Task: estimate the r²SCAN+rVV10 result for Au_Pt in free-standing monolayer 1T-PtSe2 (remark: a lower bound, as the guest's own compounds aren't counted; not checked against measurements).
Answer: neutral defect formation energy (Pt-rich, Au from fcc Au) 1.94 eV and neutral defect formation energy (Se-rich, Au from fcc Au) 0.87 eV

Q: What does PBEsol ΔSCF on r²SCAN+rVV10 geometries give for an O atom (in C4O4W; bonded to C; one of 4 alike) of the adsorbed product of the step W(CO)5* → W(CO)4* + CO* (earlier: W(CO)6 dissociates at its bond to CO) on bare Ir(111) (coverage 0.98 per nm²) (remark: its lab check passed, but had no case like this; the product may have lower forms)?
A: The binding energy Eb of the oxygen 1s level with respect to the Fermi energy after calibration to one experimental line is 531.79 eV.

Task: estimate the DFT-r2SCAN result for the 12 non-hydroxyl O atoms (those within 4 Å of the defect) at interstitial H (charge +1; as a hydroxyl; nearest metals Zn at 2.3 Å, Ga at 2.5 Å, In at 2.7 Å, Zn at 2.8 Å and Ga at 3.0 Å) in amorphous In-Ga-Zn oxide (In:Ga:Zn = 1:2:1) (remark: not checked against measurements; a learned potential made the glass; includes a lasting rearrangement of the glass; without the cell's charged background, about 0.2 eV higher per unit of positive charge).
Answer: mean O 1s ΔBE (initial state, same atoms, defective minus defect-free) 0.00 eV

Task: estimate the ωB97M-V//ωB97X-D3(BJ) result for gaseous Si(nBu)F2 (name: butyldifluorosilicon).
Answer: root-mean-square radius of the orbital emptied on vertical ionisation 1.7 Å

Q: What does RPBE//rev-vdW-DF2 give for the reaction CH3C* → CH3* + C* on Si-terminated hexagonal MoSi2(10-11) (remark: not checked against measurements)?
A: The surface reaction energy ΔE, each adsorbate in its own cell is -0.09 eV.

Q: What does DFT-r2SCAN give for an O atom (bonded to 3 Ga and 1 Zn at 1.93 to 2.29 Å) in a-InGaZnO4 (cooling rate 3 K/ps) (pristine, quenched model 4) (remark: such values missed their lab check; a learned potential made the glass; the sign means little, as η is near 1)?
A: The ¹⁷O QCC (C_Q) is -2.76 MHz and the electric field gradient asymmetry parameter is 0.94.

Q: What does PW6B95-D3(BJ)//ωB97X-D3(BJ) give for an intermediate minimum on the potential energy surface for the gas-phase ligand exchange SnCl2 + Al(CH3)3 → Sn(CH3)Cl + Al(CH3)2Cl (singlet state, old and new bonds both present) (remark: not checked against measurements)?
A: The H − H(separated reactants) at 298 K is -86.4 kJ/mol.

Q: What does HSE06 ΔSCF give for an As atom (bonded to 1 Al at 2.47 Å, 1 As at 2.55 Å, 1 Ga at 2.55 Å and 1 In at 2.75 Å; 2.5 Å from the defect's centre; 1.1 Å into the In0.5Ga0.5As from the interface) at an As dangling bond (backed by one Al, one Ga and one In) (charge +1; 0.9 Å into the In0.5Ga0.5As from the interface) in a stack of As-terminated In0.5Ga0.5As(001) capped with Al2O3 (remark: atoms' shifts narrowly missed their lab check; one small model of the interface; the alloy is an ordered stand-in; atoms move off their sites; the defect has rebonded away from its first site)?
A: The As 3d binding energy shift with respect to the same atom without the defect is 1.38 eV.

Q: What does PBEsol ΔSCF on r²SCAN+rVV10 geometries give for a surface Zn atom (bonded to 3 O, and to C of the adsorbate; 1.0 Å below the adsorbate-free surface's top heavy atom) beside reacted InMe3 (split into C2H6In (on O) and CH3 (on Zn)) on hydroxyl-terminated wurtzite ZnO(0001) with bridging OH at a surface density of 5.6 nm⁻² (0.92 nm⁻² coverage) (remark: its lab check passed, but had no case like this; the slab has an unscreened polarization field; the slab's own field lowers the top's lines by roughly 0.2 eV against the substrate's; other products may be lower)?
A: The ΔEB(Zn 2p3/2) relative to the substrate line is -0.07 eV.

Task: estimate the DFT-PBEsol result for Re at the Σ11 (113)[1-10] symmetric tilt grain boundary in bcc Mo (Γ = 1/0.99 atoms/nm²) (remark: the same calculation in r2SCAN missed its lab check).
Answer: E_seg at the most favorable segregation site, relative to a substitutional site in bulk Mo (negative if bound) -0.44 eV

Q: What does DFT-r2SCAN give for an O atom (bonded to 1 In and 2 Zn; 2.78 Å from the defect) at interstitial H (charge -1; as H on metal; nearest metals In at 1.8 Å, In at 1.9 Å, Zn at 2.2 Å, Zn at 2.9 Å and Zn at 3.2 Å) in amorphous In-Ga-Zn oxide (In:Ga:Zn = 1:1:2) (remark: such values missed their lab check; a learned potential made the glass; usually not the lowest form at this charge; includes a lasting rearrangement of the glass; the sign means little, as η is near 1)?
A: The ¹⁷O QCC (C_Q) is 3.22 MHz and the electric field gradient asymmetry parameter is 1.

Q: What does PBE0-D3(BJ)//ωB97X-D3(BJ) give for gaseous SCl2 (name: sulfur dichloride)?
A: The IE_ad is 9.30 eV.

Task: estimate the RPBE-D3//r²SCAN+rVV10 result for HfCp(NMe2)3 adsorbed on hydroxylated bixbyite Y2O3(111), with 3.1 bridging OH per nm² (undissociated, 0.52 molecules/nm²) (remark: not checked against measurements; a bond of the surface opens).
Answer: energy of adsorption, negative when adsorption is favorable -0.99 eV

Task: estimate the HSE06 ΔSCF on r²SCAN+rVV10 geometries result for a C atom (bonded to H and 2 C; one of 4 alike) of intact adsorbed benzotriazole on dehydrated amorphous SiO2 with strained, exposed Si sites and 1.4 free OH/nm² (0.69 nm⁻² coverage) (remark: its lab check passed, but had no case like this; one small patch, and a learned potential made the glass; the surface is metastable, as it has a lower form).
Answer: BE(C 1s) relative to E_vac of the surface prior to adsorption (single-line experimental calibration) 291.43 eV

Task: estimate the r²SCAN+rVV10 result for tricarbonyl(cycloheptatriene)molybdenum adsorbed on amorphous Al2O3 with 7.2 OH/nm² (1.11 nm² of surface per supercell) (remark: one patch of a glass that a learned potential made; the slab has a lower form).
Answer: nearest-neighbour distance from the molecule's O to surface Al 2.11 Å, nearest-neighbour distance from the molecule's O to surface H 1.90 Å and net charge of the adsorbed molecule by Bader charge analysis -0.02 e

Q: What does DFT-PBEsol give for manganese hopping between interstitial positions in zinc-blende SiGe (an ordered alloy, path: the lowest for long-range travel, charge +1) (remark: not checked against measurements)?
A: The migration energy ΔEm is 0.54 eV, the migration volume ΔVm = ∂Em/∂P is 6.6 Å^3, the strain derivative of the migration barrier for biaxial strain in the (001) plane (tensile positive), minimum over orientations is -65 meV/%, the dE_m/dε for in-plane biaxial strain, (001) plane (ε > 0 in tension, max. over orientations) is -30 meV/%, the lowest (signed) strain coefficient of the migration energy among orientations, under uniaxial tension along [110] is -46 meV/% and the maximum strain derivative of the migration barrier over orientations, uniaxial stress along [110] (tensile strain positive) is -13 meV/%.